## Ho2Si4CN6 [P21/c], Mg incorporated on the Ho sublattice (MgHo), 4e site (0.17, 0.07, 0.91)
r2SCAN with HSE06 band edges results
remark: further charges may be stable
zero phonon line (electron capture at charge 0): 3.62 eV
relaxation energy (electron capture at charge 0): 0.77 eV
mean phonon energy (electron capture at charge 0): 67 meV
classical barrier to nonradiative capture (electron capture at charge 0): 2.61 eV
emission peak if radiative (electron capture at charge 0): 2.84 eV
emission width at 300 K (electron capture at charge 0): 0.58 eV

## KBePO4 [Pna21], K-site vacancy (VK)
r2SCAN with HSE06 band edges results
remark: further charges may be stable
zero phonon line (electron capture at charge 0): 5.50 eV
relaxation energy (electron capture at charge 0): 1.49 eV
mean phonon energy (electron capture at charge 0): 91 meV
lower bound on the Huang Rhys factor (electron capture at charge 0): 16.4
classical barrier to nonradiative capture (electron capture at charge 0): 2.69 eV
emission peak if radiative (electron capture at charge 0): 4.01 eV

## NaLi3SiO4 [I41/a], Li-on-Si antisite (LiSi)
r2SCAN with HSE06 band edges results
zero phonon line (electron capture at charge 0): 4.18 eV
relaxation energy (electron capture at charge 0): 1.62 eV
mean phonon energy (electron capture at charge 0): 64 meV
lower bound on the Huang Rhys factor (electron capture at charge 0): 25.3
classical barrier to nonradiative capture (electron capture at charge 0): 1.02 eV
emission peak if radiative (electron capture at charge 0): 2.57 eV

## Lu2O3 [Ia-3], F incorporated on the O sublattice (FO)
DD-RSH-CAM results
remark: further charges may be stable
zero phonon line (hole capture at charge 0): 6.18 eV
relaxation energy (hole capture at charge 0): 1.33 eV
mean phonon energy (hole capture at charge 0): 50 meV
lower bound on the Huang Rhys factor (hole capture at charge 0): 26.6
classical barrier to nonradiative capture (hole capture at charge 0): 4.45 eV
emission peak if radiative (hole capture at charge 0): 4.86 eV

## rutile TiO2 [P42/mnm], In incorporated on the Ti sublattice (InTi)
DD-RSH-CAM results
remark: further charges may be stable
zero phonon line (electron capture at charge 0): 3.21 eV
relaxation energy (electron capture at charge 0): 1.53 eV
mean phonon energy (electron capture at charge 0): 57 meV
lower bound on the Huang Rhys factor (electron capture at charge 0): 26.8
classical barrier to nonradiative capture (electron capture at charge 0): 0.47 eV
emission peak if radiative (electron capture at charge 0): 1.69 eV

## KMgP3O9 [P-6c2], K vacancy
r2SCAN with HSE06 band edges results
remark: further charges may be stable
zero phonon line (electron capture at charge 0): 5.38 eV
relaxation energy (electron capture at charge 0): 1.45 eV
mean phonon energy (electron capture at charge 0): 91 meV
lower bound on the Huang Rhys factor (electron capture at charge 0): 15.9
classical barrier to nonradiative capture (electron capture at charge 0): 2.66 eV
emission peak if radiative (electron capture at charge 0): 3.93 eV

## CaAs2O6 [P-31m], Cl incorporated on the O sublattice (ClO)
r2SCAN with HSE06 band edges results
zero phonon line (hole capture at charge 0): 4.50 eV
relaxation energy (hole capture at charge 0): 1.48 eV
mean phonon energy (hole capture at charge 0): 65 meV
lower bound on the Huang Rhys factor (hole capture at charge 0): 22.9
classical barrier to nonradiative capture (hole capture at charge 0): 1.54 eV
emission peak if radiative (hole capture at charge 0): 3.02 eV

## BiRuSe [P21/c], Ru-site vacancy (VRu)
r2SCAN with HSE06 band edges results
remark: further charges may be stable
zero phonon line (hole capture at charge 0): 0.49 eV
relaxation energy (hole capture at charge 0): 0.05 eV
emission peak if radiative (hole capture at charge 0): 0.44 eV
emission width at 300 K (hole capture at charge 0): 0.12 eV